## Au2Rh2Ge2Se5S3 (No. 8)
HSE06 results
energy of mixing from AuRhGeS4 and AuRhGeSe4 in the Imma structure: 11.11 meV/atom